Simulation summary

crystal & space group & case & functional & remark & result \\
\hline
Ag3Co3NiRu & P1 & P1-type order, 53% pairs of dissimilar atoms & HSE06 & - & net magnetization 0.81 μ_B/atom \\
CrPt4 & I4/m & in the unit cell of CrRh4 & r2SCAN & - & average nearest-neighbor distance 2.653 Å; average distance from the Pt site to its 12 nearest neighbors 2.689 Å \\
Au2BiScSe4 & Amm2 & - & PBEsol & - & 50th-percentile optical transition energy 2.340 eV \\
TiC & Cmmm & - & GW (G₀W₀@PBEsol) & - & calculated band gap 0.00 eV \\
BrC3N & P21/m & external pressure of 3 GPa & rev-vdW-DF2 & doubtful & directional harmonic mean hole mass ⟨1/mh*⟩⁻¹ 1.058 m_0 \\
SnSi7C2Ge6 & R3m & -0.8% biaxial strain in the (0001) plane & PBEsol & - & cell volume per atom 18.8 Å³ per atom \\
F6HgMo & R-3 & - & r2SCAN & - & calculated minimum direct band gap 0.756 eV \\
C2Cd2HfV3 & P3m1 & - & PET-OMat-S (machine-learned potential) & - & B0 119 GPa \\